First-principles data

When the point defect Sn_Fe in MnFe2O4 (manganese ferrite) (#141) (on 1 of 8 sublattice sites) is calculated with DFT (r2SCAN), the net spin magnetic moment per cell is 14 Bohr magnetons and the maximum local spin moment is 4.252 Bohr magnetons.
We ran DFT-PBEsol on the neutral point defect Al_As (site 2 of 2) in ordered AlP0.4As0.6 (#44) (30-atom supercell) (remark: doubtful: the moment doesn't fit the electron count, so bands are partly filled on this k-mesh) and found that its net spin magnetic moment per cell is 1.664 Bohr magnetons and its maximum local spin moment is 0.131 Bohr magnetons.